crystal; symmetry; system; method; ionization energy [eV]
orthorhombic vanadium(V) oxide(010) surface; Pmmn; 11.5 Å slab; DFT (LDA); 6.87